compound; case; theory; remark; band-unfolding weight on the Fermi surface [%]; Sn-derived fraction of the band at the Fermi level EF [%]; wavefunction weight of the undoped band on the replaced atom at kF [%]
GaAs (F-43m) with Sn replacing 3.12% of the As atoms (6.9×10²⁰ cm⁻³); neutral dopants on a regular lattice, r2SCAN cell of the dopant-free crystal, SOC off; HSE06 on r2SCAN geometries; not checked against measurements; 66; 15; 2.3